Simulation summary

Compound; Symmetry; System; Functional; Result
Mg2TaVO6; R3, #146; temperature: 300, grain: 50; HSE; "four-phonon scattering fraction for heat-carrying phonons at 300 K (BTE, HSE06) 3.8 %; κ-weighted median phonon MFP (HSE06, BTE, 300 K) 33.2 nm; fraction of bulk lattice thermal conductivity retained at a grain size of 50 nm at 300 K (HSE06) 63 %"
LiVS2 (lithium vanadium disulfide); P6_3/mmc, #194; temperature: 300; HSE; "four-phonon scattering fraction for heat-carrying phonons at 300 K (BTE, HSE06) 12.3 %; κ-weighted median phonon MFP (HSE06, BTE, 300 K) 17.3 nm"
KFeOS; Cmcm, #63; temperature: 300; HSE; "four-phonon scattering fraction for heat-carrying phonons at 300 K (BTE, HSE06) 28.0 %; κ-weighted median phonon MFP (HSE06, BTE, 300 K) 4.9 nm"
Mg4VO5; P-3m1, #164; temperature: 300; HSE; "four-phonon scattering fraction for heat-carrying phonons at 300 K (BTE, HSE06) 11.2 %; κ-weighted median phonon MFP (HSE06, BTE, 300 K) 20.6 nm; increase in lattice thermal conductivity on isotopic purification at 300 K (HSE06) 8.7 %"
delafossite copper(I) ferrite; R-3m, #166; temperature: 300; HSE; "four-phonon scattering fraction for heat-carrying phonons at 300 K (BTE, HSE06) 10.7 %; κ-weighted median phonon MFP (HSE06, BTE, 300 K) 119.4 nm"
Cs2AgNiO4; Amm2, #38; temperature: 300; HSE; "four-phonon scattering fraction for heat-carrying phonons at 300 K (BTE, HSE06) 23.0 %; κ-weighted median phonon MFP (HSE06, BTE, 300 K) 6.4 nm"
MgMn2Se2S; P3m1, #156; temperature: 300; HSE; "four-phonon scattering fraction for heat-carrying phonons at 300 K (BTE, HSE06) 18.2 %; κ-weighted median phonon MFP (HSE06, BTE, 300 K) 62.1 nm"
Ba2CuTeO6; Cmc2_1, #36; temperature: 300; HSE; "four-phonon scattering fraction for heat-carrying phonons at 300 K (BTE, HSE06) 10.0 %; κ-weighted median phonon MFP (HSE06, BTE, 300 K) 16.6 nm"